| Crystal | Space group | Case | measured | Method | Result |
|---|---|---|---|---|---|
| Li5EuGe2 (lithium europium germanide) | R-3m | - | - | r²SCAN+rVV10 | density 3.51 g/cm³; energy above competing phases 43 meV/atom; cohesive energy 2.73 eV/atom; states at Fermi level 0.53 per eV per atom |
| NbMn2H7 (niobium manganese hydride) | Cc | - | - | r²SCAN | density 4.40 g/cm³; energy above competing phases 103 meV/atom; cohesive energy 2.93 eV/atom; states at Fermi level 0.06 per eV per atom |
| ZnSnN2 (zinc tin nitride) | Pm | - | - | r²SCAN | density 6.54 g/cm³; energy above competing phases -65 meV/atom |
| Mn2ScNbO6 (manganese scandium niobium oxide) | R3 | - | - | r²SCAN+U | density 4.92 g/cm³ |
| CaAl2Se4 (calcium aluminum selenide) | Ama2 | - | - | r²SCAN+rVV10 | density 3.89 g/cm³; energy above competing phases 14 meV/atom; cohesive energy 4.32 eV/atom |
| RbRa2Br5 (rubidium radium bromide) | I4/mcm | - | - | r²SCAN+rVV10 | density 5.29 g/cm³; energy above competing phases 49 meV/atom; cohesive energy 3.78 eV/atom |
| NbTe2 (niobium telluride) | P2/m | - | NbTe2 (hexagonal): density 7.6 g/cm³ (298 K) | r²SCAN+rVV10 | density 7.08 g/cm³; energy above competing phases 27 meV/atom; cohesive energy 4.45 eV/atom; states at Fermi level 0.40 per eV per atom |
| PrCo4B3 (praseodymium cobalt boride) | P4/nbm | - | - | GGA-PBE | density 7.43 g/cm³; energy above competing phases 194 meV/atom; states at Fermi level 1.06 per eV per atom |
| La2PtI2 (lanthanum platinum iodide) | R-3m | - | - | r²SCAN+rVV10 | density 6.86 g/cm³; cohesive energy 4.99 eV/atom; states at Fermi level 0.219 per eV per atom |
| LiFePO4 | Pnma | - | density 3.6 g/cm³ (olivine, theoretical (X-ray) density) | r²SCAN+U | density 3.60 g/cm³; energy above competing phases -15 meV/atom |
| Y-Sc-Cu-Zn compound YScCu2Zn | P42/mnm | - | - | r²SCAN | density 5.89 g/cm³; energy above competing phases 76 meV/atom; cohesive energy 3.72 eV/atom; states at Fermi level 0.91 per eV per atom |
| Sc2O3 (scandium oxide) | C2/c | - | Sc2O3 (Ia-3): density 3.9 g/cm³, cohesive energy 7.07 eV per atom (heats of formation) | GGA-PBE | density 3.50 g/cm³; energy above competing phases 124 meV/atom; cohesive energy 6.94 eV/atom |
| Cs2Zn3S4 (cesium zinc sulfide) | Ibam | - | density 4.22 g/cm³ (Cs2Mn3S4 type, directly measured density) | GGA-PBE | density 4.09 g/cm³; energy above competing phases -28 meV/atom; cohesive energy 2.87 eV/atom |
| Ba3SrO4 | Pm-3m | - | - | r²SCAN | density 5.74 g/cm³; energy above competing phases 36 meV/atom; cohesive energy 5.19 eV/atom |
| NiGeTe | Pc | no spin | - | r²SCAN | density 7.67 g/cm³; cohesive energy 3.75 eV/atom; states at Fermi level 0.263 per eV per atom |
| Mg3TeSeS | Cc | - | - | r²SCAN+rVV10 | density 3.20 g/cm³; energy above competing phases 37 meV/atom; cohesive energy 3.65 eV/atom |
| Ni-Pt-Zn compound NiPt2Zn | I4/mmm | - | - | GGA-PBE | density 15.23 g/cm³; energy above competing phases 18 meV/atom; cohesive energy 4.55 eV/atom; states at Fermi level 1.20 per eV per atom |
| HfMnFeIn | F-43m | - | - | r²SCAN | density 10.06 g/cm³; energy above competing phases 141 meV/atom; cohesive energy 4.22 eV/atom; states at Fermi level 0.61 per eV per atom |
| aragonite-type EuBO3 | - | - | - | r²SCAN | density 6.20 g/cm³; energy above competing phases 40 meV/atom; cohesive energy 6.36 eV/atom |
| Ba2PdO2Cl2 | I4/mmm | - | - | r²SCAN | density 5.53 g/cm³; energy above competing phases 37 meV/atom; cohesive energy 4.62 eV/atom |
| U3Pt4Ge4 (uranium platinum germanide) | Immm | - | - | r²SCAN | density 14.10 g/cm³; energy above competing phases 65 meV/atom; cohesive energy 5.72 eV/atom; states at Fermi level 0.74 per eV per atom |
| Li2B2S5 | Cmcm | - | - | GGA-PBEsol | density 1.88 g/cm³ |
| NaFePd2O6 (sodium iron palladium oxide) | P21/m | - | - | r²SCAN+U | density 4.94 g/cm³ |
| TlSbTe2 | C2/m | - | TlSbTe2 (R-3m): density 7.34 g/cm³ (X-ray density) | r²SCAN+rVV10 | density 7.27 g/cm³; cohesive energy 2.76 eV/atom |